PBEsol+DMFT gives TiIr3O8 [R-3] a largest screened d-shell local moment in the paramagnetic phase of 0.000 μ_B and a maximum equal-time d-shell moment of 1.152 μ_B.
PBEsol+DMFT predicts that a (010) film of PtNi2 (about 11 Å thick, with Pd for the outermost Ni) has a largest screened d-shell local moment in the paramagnetic phase of 0.420 μ_B, a maximum equal-time d-shell moment of 1.062 μ_B and a quasi-particle mass in units of the bare band mass of 1.772.
PBEsol+DMFT predicts that Pd substituting for Fe in Heusler FeCo2Ge (site fraction 1/8) has a largest screened d-shell local moment in the paramagnetic phase of 2.582 μ_B and a maximum equal-time d-shell moment of 2.768 μ_B.
PBEsol+DMFT gives Ga substituting for Mn in AgMnSe2 [R3m] (site fraction 1/7) (remark: not the ground state) a largest screened d-shell local moment in the paramagnetic phase of 3.886 μ_B and a maximum equal-time d-shell moment of 4.014 μ_B.